Computed values

PET-MAD-S 1.6 (machine-learned potential) run on Be2Hf (P6/mmm), +0.75% uniaxial strain along [11-20] (remark: without LO-TO splitting) finished: highest zone-center phonon = 584 cm-1